Computed values

| Compound | System | Theory | Remark | ¹⁷O quadrupolar coupling constant C_Q [MHz] |
|---|---|---|---|---|
| amorphous InGaZnO4 of low density (5.53 g/cm³) | O atom (bonded to 1 In, 1 Ga and 2 Zn at 1.94 to 2.17 Å), defect-free, quenched sample 3 | HSE06 on r2SCAN geometries | such values missed their lab check; a learned potential made the glass; the sign means little, as η is near 1 | -2.43 |